compound  symmetry  system  theory  result
Zn₃Sn  #225  -  G₀W₀@r2SCAN  G0W0 electron lifetime at 2 eV 13.2 fs; G₀W₀ IMFP for 2 eV electrons 22.3 nm; G₀W₀ IMFP for 5 eV electrons 4.5 nm; G0W0 hole lifetime at 2 eV 9.8 fs; hole λ_inel (2 eV, G₀W₀) 12.5 nm
CuPdTe  Pnma  start: r²SCAN  G₀W₀@r2SCAN  G0W0 electron lifetime at 2 eV 10.9 fs; G₀W₀ IMFP for 2 eV electrons 6.3 nm; G0W0 hole lifetime at 2 eV 5.1 fs; hole λ_inel (2 eV, G₀W₀) 0.5 nm; G₀W₀ IMFP for 5 eV electrons 1.3 nm
SrInSn₄  #65  start: r²SCAN  G₀W₀@r2SCAN  G0W0 electron lifetime at 2 eV 8.3 fs; G₀W₀ IMFP for 2 eV electrons 6.5 nm; G0W0 hole lifetime at 2 eV 7.1 fs; hole λ_inel (2 eV, G₀W₀) 5.4 nm; G₀W₀ IMFP for 5 eV electrons 1.3 nm
Pd₃Se₄  #12  start: r²SCAN  G₀W₀@r2SCAN  G0W0 electron lifetime at 2 eV 2.7 fs; G₀W₀ IMFP for 2 eV electrons 0.9 nm; G0W0 hole lifetime at 2 eV 5.9 fs; hole λ_inel (2 eV, G₀W₀) 1.9 nm; G₀W₀ IMFP for 5 eV electrons 2.5 nm
Zr₂GaN  #194  -  G₀W₀@r2SCAN  G0W0 electron lifetime at 2 eV 7.6 fs; G₀W₀ IMFP for 2 eV electrons 3.3 nm; G₀W₀ IMFP for 5 eV electrons 0.6 nm; G0W0 hole lifetime at 2 eV 7.9 fs; hole λ_inel (2 eV, G₀W₀) 2.2 nm
IrTe2  P-3m1  -  G₀W₀@r2SCAN  G0W0 electron lifetime at 2 eV 14.1 fs; G₀W₀ IMFP for 2 eV electrons 7.6 nm; G₀W₀ IMFP for 5 eV electrons 2.2 nm; G0W0 hole lifetime at 2 eV 3.6 fs; hole λ_inel (2 eV, G₀W₀) 1.1 nm
YRhSi₂  #63  start: r²SCAN  G₀W₀@r2SCAN  G0W0 electron lifetime at 2 eV 9.9 fs; G₀W₀ IMFP for 2 eV electrons 5.0 nm; G0W0 hole lifetime at 2 eV 6.8 fs; hole λ_inel (2 eV, G₀W₀) 2.4 nm; G₀W₀ IMFP for 5 eV electrons 1.0 nm
Au3Sn  Pmmn  start: r²SCAN  G₀W₀@r2SCAN  G0W0 electron lifetime at 2 eV 17.1 fs; G₀W₀ IMFP for 2 eV electrons 16.2 nm; G0W0 hole lifetime at 2 eV 18.5 fs; hole λ_inel (2 eV, G₀W₀) 15.6 nm; G₀W₀ IMFP for 5 eV electrons 3.3 nm
LiTi₃Pt₂O  #227  start: r²SCAN  G₀W₀@r2SCAN  G0W0 electron lifetime at 2 eV 2.2 fs; G₀W₀ IMFP for 2 eV electrons 0.2 nm; G0W0 hole lifetime at 2 eV 4.5 fs; hole λ_inel (2 eV, G₀W₀) 0.7 nm; G₀W₀ IMFP for 5 eV electrons 0.3 nm
Sn₃As₂  #166  -  G₀W₀@r2SCAN  G0W0 electron lifetime at 2 eV 11.2 fs; G₀W₀ IMFP for 2 eV electrons 16.8 nm; G₀W₀ IMFP for 5 eV electrons 2.8 nm; G0W0 hole lifetime at 2 eV 11.8 fs; hole λ_inel (2 eV, G₀W₀) 10.0 nm
ScZrTi  #187  start: r²SCAN  G₀W₀@r2SCAN  G0W0 electron lifetime at 2 eV 4.6 fs; G₀W₀ IMFP for 2 eV electrons 0.8 nm; G0W0 hole lifetime at 2 eV 2.0 fs; hole λ_inel (2 eV, G₀W₀) 0.6 nm; G₀W₀ IMFP for 5 eV electrons 0.2 nm
Li₂Ti₃Sb₃  #193  start: r²SCAN  G₀W₀@r2SCAN  G0W0 electron lifetime at 2 eV 2.9 fs; G₀W₀ IMFP for 2 eV electrons 0.3 nm; G0W0 hole lifetime at 2 eV 5.1 fs; hole λ_inel (2 eV, G₀W₀) 1.0 nm; G₀W₀ IMFP for 5 eV electrons 0.4 nm
Ag₄Au₂Bi  #63  start: r²SCAN  G₀W₀@r2SCAN  G0W0 electron lifetime at 2 eV 10.0 fs; G₀W₀ IMFP for 2 eV electrons 8.7 nm; G0W0 hole lifetime at 2 eV 11.5 fs; hole λ_inel (2 eV, G₀W₀) 6.5 nm; G₀W₀ IMFP for 5 eV electrons 2.4 nm
Au5ZnSi  P4/mmm  -  G₀W₀@r2SCAN  G0W0 electron lifetime at 2 eV 16.9 fs; G₀W₀ IMFP for 2 eV electrons 18.7 nm; G₀W₀ IMFP for 5 eV electrons 3.0 nm; G0W0 hole lifetime at 2 eV 14.7 fs; hole λ_inel (2 eV, G₀W₀) 12.8 nm
Os₄AlSi₃  #123  start: r²SCAN  G₀W₀@r2SCAN  G0W0 electron lifetime at 2 eV 14.2 fs; G₀W₀ IMFP for 2 eV electrons 5.4 nm; G0W0 hole lifetime at 2 eV 7.7 fs; hole λ_inel (2 eV, G₀W₀) 3.5 nm; G₀W₀ IMFP for 5 eV electrons 3.0 nm
Ag3Hg  Pm-3m  -  G₀W₀@r2SCAN  G0W0 electron lifetime at 2 eV 12.1 fs; G₀W₀ IMFP for 2 eV electrons 17.1 nm; G₀W₀ IMFP for 5 eV electrons 4.6 nm; G0W0 hole lifetime at 2 eV 12.6 fs; hole λ_inel (2 eV, G₀W₀) 13.6 nm
In₆Sn₅  #139  start: r²SCAN  G₀W₀@r2SCAN  G0W0 electron lifetime at 2 eV 11.1 fs; G₀W₀ IMFP for 2 eV electrons 13.5 nm; G0W0 hole lifetime at 2 eV 7.8 fs; hole λ_inel (2 eV, G₀W₀) 7.4 nm; G₀W₀ IMFP for 5 eV electrons 2.6 nm
Hf₄CN₃  #166  start: r²SCAN  G₀W₀@r2SCAN  G0W0 electron lifetime at 2 eV 7.7 fs; G₀W₀ IMFP for 2 eV electrons 7.5 nm; G0W0 hole lifetime at 2 eV 9.8 fs; hole λ_inel (2 eV, G₀W₀) 8.6 nm; G₀W₀ IMFP for 5 eV electrons 1.1 nm
rock-salt bismuth monoselenide  -  -  G₀W₀@r2SCAN  G0W0 electron lifetime at 2 eV 3.3 fs; G₀W₀ IMFP for 2 eV electrons 4.2 nm; G₀W₀ IMFP for 5 eV electrons 2.5 nm; G0W0 hole lifetime at 2 eV 20.8 fs; hole λ_inel (2 eV, G₀W₀) 10.5 nm
PtAl₄  #65  -  G₀W₀@r2SCAN  G0W0 electron lifetime at 2 eV 11.4 fs; G₀W₀ IMFP for 2 eV electrons 10.5 nm; G₀W₀ IMFP for 5 eV electrons 2.6 nm; G0W0 hole lifetime at 2 eV 9.3 fs; hole λ_inel (2 eV, G₀W₀) 8.1 nm
HfTaC2  I41/amd  -  G₀W₀@r2SCAN  G0W0 electron lifetime at 2 eV 11.3 fs; G₀W₀ IMFP for 2 eV electrons 8.4 nm; G₀W₀ IMFP for 5 eV electrons 1.2 nm; G0W0 hole lifetime at 2 eV 16.6 fs; hole λ_inel (2 eV, G₀W₀) 12.3 nm
NbW₃  #223  -  G₀W₀@r2SCAN  G0W0 electron lifetime at 2 eV 12.1 fs; G₀W₀ IMFP for 2 eV electrons 4.7 nm; G₀W₀ IMFP for 5 eV electrons 0.8 nm; G0W0 hole lifetime at 2 eV 6.7 fs; hole λ_inel (2 eV, G₀W₀) 1.6 nm
Sc₃Zr₅N  #156  start: r²SCAN  G₀W₀@r2SCAN  G0W0 electron lifetime at 2 eV 4.2 fs; G₀W₀ IMFP for 2 eV electrons 0.7 nm; G0W0 hole lifetime at 2 eV 1.8 fs; hole λ_inel (2 eV, G₀W₀) 0.4 nm; G₀W₀ IMFP for 5 eV electrons 0.2 nm
LuY₂Au₆  #139  start: r²SCAN  G₀W₀@r2SCAN  G0W0 electron lifetime at 2 eV 14.6 fs; G₀W₀ IMFP for 2 eV electrons 6.2 nm; G0W0 hole lifetime at 2 eV 10.4 fs; hole λ_inel (2 eV, G₀W₀) 6.3 nm; G₀W₀ IMFP for 5 eV electrons 0.7 nm